formula, system, functional, remark, "Hf 4f7/2 core ionization energy (relative to the vacuum level of the surface with no adsorbate, calibrated using one experimental peak) [eV]"
hydroxyl-covered monoclinic HfO2(-111) with OH densities of 2.3 nm⁻² (terminal) and 2.3 nm⁻² (bridging), "surface Hf atom (bonded to 6 O, and to O of the adsorbate; 1.8 Å below the adsorbate-free surface's top heavy atom) beside intact adsorbed tBuOH, adsorbate coverage of 0.76 per nm²", HSE06 ΔSCF on r²SCAN+rVV10 geometries, "its lab check passed, but had no case like this; its calibration, in a metal, may not carry over; less sure for a transition metal in a compound", 21.57